Simulation summary

Within r2SCAN meta-GGA, a C antisite on the Si site neighboring Cl incorporated on the C sublattice in 4H-carborundum (4H polytype, +1 charge state, C site with 4 Si neighbors at 1.88–1.90 Å and Si site with 4 C neighbors at 1.88–1.89 Å) (remark: such values missed their lab check) is found to have a C 1s E<sub>B</sub>(defective) − E<sub>B</sub>(pristine) in the initial-state picture for an atom 1.3 Å from the defect centre of 2.11 eV, an initial-state C 1s core-level binding-energy shift relative to the perfect crystal, averaged over 3 atoms 2.0 Å from the defect center of 0.90 eV, an initial-state C 1s core-level binding-energy shift relative to the perfect crystal, averaged over 2 atoms 3.4 Å from the defect center of 0.67 eV, an initial-state C 1s core-level binding-energy shift relative to the perfect crystal, averaged over 3 atoms 4.1 Å from the defect center of -0.04 eV and a C 1s E<sub>B</sub>(defective) − E<sub>B</sub>(pristine) in the initial-state picture for an atom 4.3 Å from the defect centre of 0.73 eV.